DFT results

MgO in Fm-3m, N on O's site next to a vacancy of O, charge +2, spin 1/2, about C2 symmetry, nucleus: O with 6 Mg at 2.09 to 2.12 Å, 3.03 Å from the atom with the most spin, mean of 2 alike / r2SCAN on HSE06 geometries (remark: in a test radical the isotropic part was over 25% off the all-electron value) / ¹⁷O A_iso -3.26 MHz / axial component of the ¹⁷O hyperfine tensor, (A∥ − A_iso)/2 -3.15 MHz
a single Y adatom on TiN(111), with a full layer of NH in the places of the next N / r2SCAN+rVV10 (remark: this method missed its lab check on metal adatoms; it has partly or wholly broken a bond of the surface; an idealized termination) / adsorption energy relative to the free atom (negative = bound) -5.513 eV
a regular Si-Si bond with added 2 H near the interface of SiO2 on relaxed Si0.25Ge0.75(001), 0.7 Å into the Si0.25Ge0.75 from interface 2 / HSE06 (remark: one site in one model; one charge is only metastable; the passivant doesn't stay bonded at the defect; the defect moves or rebonds away from this site; this method missed its lab check) / ε(+2/+1) − E_VBM, Si0.25Ge0.75 -0.23 eV / ε(+1/0) − E_VBM, Si0.25Ge0.75 -2.46 eV
baddeleyite-type hafnium oxide, sulfur-carbon pair (S_O–C_O), charge +1, spin 1/2, on the O site with 3 Hf at a mean 2.08 Å and the O site with 3 Hf at a mean 2.08 Å, about C1 symmetry, nucleus: C with 1 S at 1.72 Å and 3 Hf at 2.20 to 2.37 Å, part of the defect and with the most spin / r2SCAN on HSE06 geometries / Voronoi atomic spin population ρ 0.623 electrons
zinc-blende GaAs in F-43m, Ga on As's site next to a vacancy of As, charge +2, spin 1/2, about Cs symmetry, nucleus: Ga with 4 As at 2.45 to 2.47 Å, 6.15 Å from the atom with the most spin, mean of 2 alike / HSE06 (remark: probably depends on the cell's size; the isotropic part lacks core polarization) / ⁶⁹Ga principal hyperfine coupling constant (smallest in magnitude) 11.8 MHz / gallium-69 hyperfine parameter along the principal axis of second-strongest coupling 12.7 MHz / ⁶⁹Ga principal hyperfine coupling constant (largest in magnitude) 31.9 MHz
dissociation of adsorbed CHCC into adsorbed CCC and H on the Al/Ru-terminated RuAl(110) surface / rev-vdW-DF2 (remark: not checked against measurements) / surface reaction energy ΔE, each adsorbate in its own cell 0.17 eV
Ir(111), with a quarter layer of O in fcc hollows (2×2), band of the symmetric Pt-C stretch of CH3 bonded to Pt (one mode per cell) at the reacting site after the step Pt(MeCp)Me3 → C9H15Pt* + H* (Pt(MeCp)Me3 dissociates at a C-H bond of the ring's methyl), 1.0 nm² cell / PBEsol (remark: such values missed their lab check in r2SCAN+rVV10; the product may have lower forms) / harmonic frequency 566 cm⁻¹
Si3≡Si• dangling bond near the Al2O3/Si(001) interface, 0.9 Å into the Si from interface 1, the upper (001) face of Si against Al2O3, total charge +1, reaction: Si-H → bare Si + H in a nearby bond / r2SCAN (remark: one path at one site in one model; the products have a lower arrangement; the same calculation in HSE06 missed its lab check) / final-state total energy relative to the neutral passivated site plus a hole at the Si valence-band top 1.53 eV
Ga dangling bond (backed by three N) with the Ga replaced by Ge, near the interface of SiO2 on the polar faces of GaN, 0.6 Å deep in GaN, interface 1, Ga-face (0001) GaN/SiO2 / HISS (remark: one site in one model; one charge is only metastable; the carrier is trapped on other atoms nearby; the same calculation in HSE06 missed its lab check) / ε(-1/-2) − E_VBM, GaN 4.70 eV
F interstitial in 1:4:1 (In:Ga:Zn) amorphous In-Ga-Zn oxide, averaged across sites / r2SCAN + transition-state theory (remark: a learned potential made the glass; not checked against measurements; a lower hop is often missed; one hop doesn't show how mobile it is) / decimal logarithm of the per-second rate for F hopping to another site over the lowest barrier, charge -1, at 100 °C -1.8 / decimal logarithm of the per-second rate for F hopping to another site over the lowest barrier, charge -1, at 250 °C 2.5 / decimal logarithm of the per-second rate for F hopping to another site over the lowest barrier, charge -1, at 400 °C 4.8
wurtzite aluminum nitride in P63mc, yttrium-silicon pair (Y_Al–Si_Al), minimum-energy configuration at every charge state / HSE06 (remark: not checked against measurements) / change in defect formation energy at -1.5% volumetric strain under hydrostatic deformation, charge state -1, Fermi level at the VBM 273 meV / change in defect formation energy at +1.5% volumetric strain under hydrostatic deformation, charge state -1, Fermi level at the VBM -275 meV / strain-induced shift in formation energy under -2% in-plane biaxial strain on (001), q = -1, E_F = E_VBM 662 meV / strain-induced shift in formation energy under +2% in-plane biaxial strain on (001), q = -1, E_F = E_VBM -841 meV / formation enthalpy change of the defect in charge state -1 with uniaxial loading along [100] to -1% strain, preferred orientation, Fermi energy at the valence-band edge 78 meV / formation enthalpy change of the defect in charge state -1 with uniaxial loading along [100] to +1% strain, preferred orientation, Fermi energy at the valence-band edge -180 meV
amorphous InZnO_x (In/Zn = 1/3), O atom (bonded to 1 In and 3 Zn; 2.66 Å from the defect) at an O vacancy with one H 3.9 Å away (charge -1; as H on metal; the missing O was bonded to 1 In and 3 Zn; the metals nearest to the vacant site are Zn at 1.5 Å, Zn at 1.7 Å, Zn at 1.8 Å, Zn at 2.6 Å and Zn at 2.9 Å) / r2SCAN (remark: such values missed their lab check; a learned potential made the glass; metals trap two of the electrons, and in HSE06 such forms are almost never as stable as charge +1) / ¹⁷O quadrupole coupling C_Q (eQV_zz/h) -2.51 MHz / electric-field-gradient (EFG) asymmetry η 0.80
interstitial H in non-crystalline In-Ta oxide of metal ratio In:Ta = 5:1, In–H–In bridge in charge state -1, bonds of 1.70 and 2.26 Å, min. H···O separation 2.50 Å / r2SCAN (remark: a learned potential made the glass; this method's wavenumbers just missed their lab check) / ω_max of H (harmonic) 1830 cm⁻¹ / Q_B(H) -0.35 e
interstitial O near the interface of HfO2 on GaN(0001), 0.3 Å into the GaN from interface 1, the Ga face, (0001), of GaN against HfO2, bonded to 1 Ga + 1 N at charge 0, bonded to 1 Ga + 2 Hf at charge -2, Fermi level at the VBM of GaN, against O2 molecules / HISS (remark: one site in one model; the defect moves or rebonds away from this site; its depth differs with its charge; not checked against measurements) / E^f (q = -1) 2.87 eV / E^f (q = -2) 3.71 eV
polar orthorhombic Hf0.5Zr0.5O2 (space group 29) with cation-site Lu at 6.25% and compensating O vacancies on 1.56% of the O sublattice, uniform switching through the tetragonal structure, (001) film, ε_biax = -2%, one quasirandom Hf15Zr15Lu2O63 cell / PBEsol (remark: not checked against measurements) / energy barrier to polarisation reversal, ΔE_b 42.0 meV per formula unit / ΔE between final and initial polarization states, E_final − E_initial, with dopants kept on their original sites 11.4 meV per formula unit / spontaneous polarisation along c, taken as half the switched charge 55.4 μC/cm²
the gas-phase reaction As(iPr)3 → AsH(iPr)2 + propene / ωB97M(2)//PBE0-D3(BJ) (remark: not checked against measurements) / single-step enthalpy barrier at 298 K 274.9 kJ/mol
gas-phase ligand-exchange intermediate (reactants Nb(CH3O)5 + AlCl3, products Nb(CH3O)4Cl + Al(CH3O)Cl2), on the singlet surface, new bonds made with the old ones still present / ωB97X-D3(BJ) / Nb–O separation for the bond that undergoes scission in the reaction 2.19 Å / Mayer bond index of the Nb-O bond that the reaction cleaves 0.34 / Al–Cl separation for the bond that undergoes scission in the reaction 2.19 Å / Mayer bond index of the Al-Cl bond that the reaction cleaves 0.81 / Nb–Cl distance (bond formed in the reaction) 2.73 Å / Mayer bond order for the niobium–chlorine bond established in the course of the reaction 0.44
titanium carbide (TiC) in Fm-3m, vacancy-assisted cadmium migration, Ti-site species + V_Ti pair, chemical-potential range cut off by elemental precipitation or spontaneous vacancies, stability against other compounds not imposed / RPBE on r2SCAN geometries (remark: the same calculation in r2SCAN missed its lab check; a lower path may be missing; diffusion in real samples may be far faster) / activation energy of diffusion with equilibrium vacancies, Ti-rich 6.00 eV / activation energy of diffusion with equilibrium vacancies, C-rich 5.50 eV
Ca-doped layered hexagonal ZnO (25% of cation sites, layers held flat), epitaxially strained to the (0001) plane of the wurtzite phase at +2% biaxial strain, single Zn36Ca12O48 SQS / PBEsol (remark: not checked against measurements) / ΔE relative to the wurtzite film 99.5 meV per formula unit
HfSiO4 in I41/amd, Ni on Si's site / r2SCAN with HSE06 band edges (remark: less sure for a partly filled d or f shell; a lower state may be missing; an unsure finite-size correction; the host's gap may be too narrow; this method missed its lab check) / (-2/-3) defect level above the top of the valence band 6.46 eV / (-2/-3) defect level below the bottom of the conduction band 0.79 eV
aqueous deprotonation with ligand loss [Ga(CH3N5)2(OH)2(H2O)2]⁺ → [Ga(CH2N5)(CH3N5)(OH)2(H2O)] + H2O + H⁺, ligand, in any protonation state: 5-aminotetrazolate / r2SCAN-D4/SMD//B3LYP-D4 with 12 explicit outer waters (remark: the same calculation in ωB97M-V/SMD missed its lab check; the method's mean absolute error on like measurements is 2.6 log units; a structure keeps a stray imaginary mode) / ionisation constant pKa at 25 °C 4.1
α-cristobalite SiO2(101) with 4.9 single silanols per nm², band of the Si-O stretch of OH bonded to Hf and Si (one mode per cell) at the reacting site before the step O-HfCl3* + N2H4 → O-HfCl2(NHNH2)* + HCl (earlier: HfCl4 binds at O-H and loses Cl as HCl), 1.6 nm² cell / rev-vdW-DF2 (remark: not checked against measurements; less sure, as it couples to atoms that were held) / infrared intensity I_⊥ (per cell, field perpendicular to the surface plane) 31 km/mol
am-Ga2O3, O atom (bonded to 3 Ga; 2.89 Å from the defect) at an O vacancy holding one H (charge +1; as H on metal; the missing O was bonded to 3 Ga; nearest metals Ga at 1.9 Å, Ga at 2.2 Å, Ga at 2.2 Å, Ga at 3.2 Å and Ga at 3.4 Å) / LAK on r2SCAN geometries (remark: such values missed their lab check; a learned potential made the glass) / ¹⁷O quadrupole coupling C_Q (eQV_zz/h) 5.33 MHz
amorphous InZnO_x (In/Zn = 5/1), O atom (neighbours Zn at 1.92 Å (which has 4 O), In at 2.05 Å (5 O), In at 2.12 Å (5 O); 2.47 Å from the defect) at an O vacancy (charge +2; the missing O was bonded to 3 In; nearest metals In at 2.2 Å, In at 2.4 Å, In at 2.7 Å, Zn at 2.9 Å and In at 3.4 Å) / r2SCAN (remark: not checked against measurements; a learned potential made the glass; without the cell's charged background, about 0.2 eV higher per unit of positive charge; with the core hole its sign may differ) / O 1s binding energy shift in the initial-state approximation, relative to the O mean in the pristine film 0.36 eV / initial-state oxygen 1s core-electron binding energy minus that of the same atom without the defect 1.04 eV
water-only wet etch step on an oxidized Ta nitride surface (cluster TaO(OH)2-NHTaO(OH)2, Ta-N bond hydrolyzed), hydrolysis in pure water, 3 additional explicit water molecules / r2SCAN-D4/SMD//B3LYP-D4 (remark: this method missed its lab check; the change with temperature is unreliable; the metal has fewer neighbors than in many solids, so may react far more easily than its film; the metal may hold too few waters; ωB97M-V's barriers on metals are below measured ones; forms with a further bridge, which can be much lower, were left out) / log10 of the pseudo-first-order Eyring rate constant per bond in s⁻¹ at 80 °C in pure water 6.3
interstitial H near the interface of Al2O3 on cation-terminated In0.5Ga0.5As(001), 4.3 Å into the In0.5Ga0.5As from interface 1, the upper cation-terminated (001) face of In0.5Ga0.5As against Al2O3, bonded to 1 As at charge +1, bonded to 1 Ga at charge -1 / HSE06 (remark: one site in one model; its depth differs with its charge) / net spin polarization N↑ − N↓ in charge state +1 0.00 Bohr magnetons / length of the shortest bond formed by the H atom, with As, charge state +1 1.537 Å / IAO atomic charge of H for the defect in charge state +1 -0.03 e
Si–As bond cleavage in SiF3–AsH2 (cluster model of As-doped Si) by aqueous OH⁻, 3 additional explicit H₂O, etchant at 1 mol L⁻¹, associative reaction path / LC-ωPBE-D3(BJ)/SMD//B3LYP-D4 (remark: this method missed its lab check) / G(reactant complex) − G(separated reactants) at 25 °C 36.4 kJ/mol / ΔG(INT1, adduct) at 25 °C relative to separated reactants -66.7 kJ/mol / Gibbs energy at 25 °C of the second transition state, where the silicon–arsenic bond breaks, referenced to infinitely separated reactants -11.9 kJ/mol / free energy of intermediate 2, with the bond cleaved and a new group on the centre, relative to the isolated reactants at 25 °C -25.2 kJ/mol / Gibbs free energy of intermediate 3 (bond cleaved, new group on the central atom) relative to the separated reactants at 25 °C -13.4 kJ/mol / G(product complex) − G(separated reactants) at 25 °C -141.2 kJ/mol
N,H-codoped polar orthorhombic ZrO2 (Pca2_1) with N on 3.12% and H on 3.12% of the anion sites, Zr32O60N2H2 cell at zero stress, coherent polarization reversal via the tetragonal structure / r2SCAN+rVV10 (remark: this method missed its lab check; real films switch at far lower fields) / ideal coercive field from the steepest point of the switching energy profile, forward 9.7 MV/cm / intrinsic coercive field from the maximum slope of the switching path, backward 9.6 MV/cm
clean Al-adatom AlN(000-1)-(2×2) surface, neutral Y atom on Al's site, 1.00 nm² simulation cell / HSE06-D3(BJ)//r2SCAN+rVV10 (remark: r2SCAN+rVV10 missed its lab check) / ΔE_seg from atomic layer 6 (top layer = 1) to a substitutional adatom site, negative if favourable -3.01 eV / subsurface segregation energy from layer 6 to layer 2, negative if favored -2.47 eV / layer-6-to-layer-4 segregation energy, negative values favour segregation -0.02 eV
interstitial H in amorphous Ga-Zn oxide (Ga:Zn = 1:5), 150-atom sample no. 7 / HSE06 + transition-state theory with r2SCAN prefactors (remark: a learned potential made the glass; the activation energy is too high, to judge by measurements) / common logarithm of the pre-exponential diffusion constant D₀ in cm² s⁻¹, charge state +1, 100 to 400 °C -0.9
diamond-cubic germanium, nitrogen-indium pair (N_Ge–In_Ge), at the measured lattice, charge -1, spin 1/2, about C3v symmetry, nucleus: Ge with 4 Ge at 2.45 to 2.47 Å, 6.36 Å from the atom with the most spin, mean of 6 alike / DD-PBE0 on HSE06 geometries (remark: the cell is far too small for this state; sensitive to the k-mesh; the isotropic part lacks core polarization) / isotropic ⁷³Ge hyperfine constant -17.1 MHz / ⁷³Ge dipolar hyperfine constant T (A∥ = a_iso + 2T) -0.37 MHz
Si(100)-(2×1) with every dimer capped by one OH and one H, the OH groups aligned on one side of the row, O atom (in COS; bonded to C, and to Si of the surface) of reacted COS (inserted into a surface Si-Si bond), 0.85 nm⁻² coverage / r2SCAN ΔSCF on r2SCAN+rVV10 geometries (remark: not checked against measurements; the surface is metastable, as it has a lower form; other products may be lower) / O 1s core-level shift (CLS) from the line of O bound to C in gas-phase COS -3.68 eV / initial-state component of the O 1s binding energy shift with respect to O bound to C in gaseous COS -1.12 eV / electronic relaxation part of the oxygen 1s XPS shift, referenced to O attached to C in COS vapour -2.56 eV